Simulation summary

We ran DFT-LDA on CsYTe2 (P6_3/mmc, #194) and found that its ΔH_f is -1.44 eV/atom.
We ran DFT (PBEsol) on fluorite titanium dioxide and found that its ΔH_f is -2.91 eV/atom. Measurements on TiO2 (tetragonal (γ)) find a formation enthalpy of -944 kJ/mol (298 K).
When MgIn2GeN4 (I-4, #82) is calculated with DFT-LDA (remark: doubtful: it includes the strain energy of another functional's geometry), the ΔH_f is -0.49 eV/atom.
When Pd3Cu (I4/mmm, #139) is calculated with HSE06 hybrid DFT (remark: doubtful: it includes the strain energy of another functional's geometry), the ΔH_f is -0.12 eV/atom.